Calculated properties

a-SiO$_2$ (4.1 OH/nm²), reaction OH* + OctSH → C8H17S* + H2O (OctSH = 1-octanethiol), A = 2.90 nm² per cell by r2SCAN+rVV10 (remark: one patch of a glass that a learned potential made; the slab has a lower form) => H–O separation at the saddle point for the bond that forms 1.39 angstrom, Si–S separation at the saddle point for the bond that forms 2.27 angstrom, d$_{TS}$(S–H) of the bond cleaved in the reaction 1.53 angstrom, d$_{TS}$(Si–O) of the bond cleaved in the reaction 1.91 angstrom, TS imaginary frequency (lower bound) 972 cm-1, zero-point energy correction to the transition-state energy relative to the separated reactants 0.00 eV
a-Al$_2$O$_3$ (7.2 OH/nm²), reaction C3H7O* + H2 → iPrOH + H* at a full inhibitor layer of isopropanol (bound by iPrOH + OH* → C3H7O* + H2O; 3.6 per nm²), A = 1.11 nm² per cell by r2SCAN+rVV10 (remark: one patch of a glass that a learned potential made; the slab has a lower form) => H–O separation at the saddle point for the bond that forms 1.30 angstrom, H–Al separation at the saddle point for the bond that forms 1.76 angstrom, interatomic H–H distance at the TS for a bond that breaks 0.91 angstrom, shorter of the two scissile oxygen–aluminum bond distances at the transition state 1.81 angstrom, longer of the two scissile O–Al bond lengths in the TS geometry 3.17 angstrom, TS imaginary frequency (lower bound) 321 cm-1